Simulation summary

bond breaking in a free CaO molecule to give neutral Ca and O atoms by CCSD(T)//ωB97X-D3(BJ) (remark: not checked against measurements) → BDE(0 K) 3.94 eV